Calculated properties

DFT (r2SCAN) predicts that Ca4RuN4 [P-1, No. 2] (remark: without LO-TO splitting) has a highest zone-center phonon frequency of 750 cm⁻¹.